Q: What does DFT-HSE06 give for Na3TaS4 (P-43n)?
A: The theoretical Eg is 3.46 eV.